Simulation summary

With HSE06, we obtain for a defect pair of a hydrogen interstitial defect and an aluminum-on-yttrium substitution in bixbyite Y2O3 (charge 0, spin 1/2, on the Y site with 6 O at a mean 2.28 Å, about C1 symmetry, nucleus: Y with 6 O at 2.20 to 2.46 Å, 3.97 Å from the atom with the most spin) (remark: this charge is never the stable one; the isotropic part lacks core polarization) a ⁸⁹Y principal hyperfine coupling constant (smallest in magnitude) of -14.4 MHz, an intermediate-magnitude principal component of A(⁸⁹Y) of -14.5 MHz and a ⁸⁹Y principal hyperfine coupling constant (largest in magnitude) of -21.7 MHz.